Computed values

c-Si, pair made of a carbon substitutional and a hydrogen interstitial defect, charge -1, C3v symmetry, local vibrational mode: the 2nd highest of 4, a bend or wag of H across its bond to C, 2-fold degenerate by DFT (r2SCAN) → harmonic wavenumber 1001 cm-1, harmonic wavenumber (64-site cell, one k-point) 1014 cm-1, harmonic wavenumber (¹³C in place of ¹²C at the defect's C) 998 cm-1
alpha-quartz SiO2, pair made of carbon substituting for silicon and carbon substituting for silicon, charge +1, C1 symmetry, local vibrational mode: the 3rd highest of 5 by HSE06 at r²SCAN's lattice (remark: its lab check passed, but had no case like this) → harmonic wavenumber 1545 cm-1
hydroxylated α-Al2O3(0001) with a bridging OH density of 15.3 nm⁻², band of the bend of OH bonded to two Al (mixed with the Al-O stretch of OH bonded to two Al; the 4th highest in wavenumber of 4 such; one mode per cell) at the reacting site after the step O-H* + O-MoF5* → (O)2MoF4* + HF (earlier: MoF6 binds at O-H and loses F as HF), simulation cell of 1.4 nm² by r²SCAN+rVV10 (remark: such values missed their lab check in r2SCAN+rVV10; the product may have lower forms; less sure, as it couples to atoms that were held) → harmonic wavenumber 719 cm-1
wurtzite GaN (P63mc), pair made of silicon substituting for gallium and a hydrogen interstitial defect, charge 0, Cs symmetry, local vibrational mode: the highest of 11, mainly a stretch of Si-H by DFT (r2SCAN) → harmonic wavenumber 1764 cm-1, harmonic wavenumber (D in place of the defect's H) 1266 cm-1